First-principles data

At the r²SCAN+rVV10 level, a free-standing (10-10)-cut membrane of corundum-structured Ga2O3 (R-3c) comprising 9 cationic layers (indexed on a 5.0 × 5.0 × 13.4 Å cell, bare) (remark: not checked against measurements) shows a surface stress along the 4.99 Å cell edge (tensile positive) of 1.45 N/m, a surface stress perpendicular to the 4.99 Å cell edge (tensile positive) of 0.40 N/m and a shear surface stress along the 4.99 Å cell edge (absolute value) of 0.05 N/m.